Compound & Case & Functional & Remark & E_f (q = 0) [eV] & E_f (q = -2) [eV] \\
\hline
interstitial O in amorphous InGaZnO4 & at a site where it rests at charge 0 as a peroxide ion, with O bonded to Ga at 1.85 Å, In at 2.28 Å, In at 2.29 Å, and O bonded to Zn at 1.96 Å, In at 2.22 Å, Fermi level at the conduction band minimum, against ½O2 & HISS & a learned potential made the glass; not checked against measurements, and a related check on crystals missed; one site in one model & 1.08 & -1.84 \\